B2GP-PLYP-D3(BJ)//ωB97X-D3(BJ) predicts that the gas-phase dissociation Rh(EtCp)(CO) → Rh(CO) + EtCp (remark: not checked against measurements; a ground state's spin is unsure) has a D_0 of 3.26 eV. CCSD(T)//ωB97X-D3(BJ) predicts that the loss of OH from ZrO(OH)₂ to give ZrO(OH) in the gas phase (remark: not checked against measurements) has a D_0 of 5.27 eV.